{"formula": "monoclinic WPt2S4Te2", "sg": "C2/m, monoclinic", "xc": "TASK", "remark": "doubtful: a missing or small moment may come from starting with too little spin, or none", "calculated VBM–CBM gap [eV]": 0.00}
{"formula": "trigonal W2Nb2CN", "sg": "P3m1, trigonal", "xc": "PBEsol", "calculated VBM–CBM gap [eV]": 0.00}
{"formula": "monoclinic SO3 (sulfur(VI) oxide)", "sg": "P2_1/c, monoclinic", "case": "+2% uniaxial strain along [001]", "xc": "LDA", "calculated VBM–CBM gap [eV]": 5.73}
{"formula": "monoclinic Au3Cu7", "sg": "C2/m, monoclinic", "case": "+2.4% uniaxial strain along [100], other dimensions held", "xc": "HSE06", "calculated VBM–CBM gap [eV]": 0.00}